DFT results

The point defect Rh_Si in 4H-silicon carbide (4H polytype, hexagonal (h) Si site, charge +1, no free-carrier scattering, 1e20 defects/cm³) was studied in HSE06 (partly with r2SCAN force constants) + T-matrix and Boltzmann transport (remark: the same calculation in r2SCAN missed its lab check on dopants that give free carriers; from a small supercell, whose images affect the defect strongly), where its ⟨τph-def⁻¹⟩ at 2 THz (mass difference only) equals 0.63 ns⁻¹, its ⟨τph-def⁻¹⟩ at 3 THz (mass difference only) equals 4.5 ns⁻¹, its ⟨τph-def⁻¹⟩ at 4 THz (mass difference only) equals 26 ns⁻¹, its ⟨τph-def⁻¹⟩ at 6 THz (mass difference only) equals 360 ns⁻¹, its ⟨τph-def⁻¹⟩ at 8 THz (mass difference only) equals 88 ns⁻¹ and its ⟨τph-def⁻¹⟩ at 12 THz (mass difference only) equals 64 ns⁻¹. Within PBEsol (partly with r2SCAN force constants) + T-matrix and Boltzmann transport, the point defect O_C in C (carbon) [Fd-3m] (charge -1, 1 unpaired electron, no free-carrier scattering, 1e20 defects/cm³) (remark: the same calculation in r2SCAN missed its lab check on dopants that give free carriers; leaves out scattering by the defect's spin or reorientation; rough, as its spin state depends on the k-points) is found to have a ⟨τph-def⁻¹⟩ at 4 THz (mass difference only) of 0.0051 ns⁻¹, a ⟨τph-def⁻¹⟩ at 6 THz (mass difference only) of 0.028 ns⁻¹, a ⟨τph-def⁻¹⟩ at 8 THz (mass difference only) of 0.097 ns⁻¹, a ⟨τph-def⁻¹⟩ at 12 THz (mass difference only) of 0.71 ns⁻¹, a ⟨τph-def⁻¹⟩ at 16 THz (mass difference only) of 4.5 ns⁻¹ and a ⟨τph-def⁻¹⟩ at 24 THz (mass difference only) of 9.6 ns⁻¹.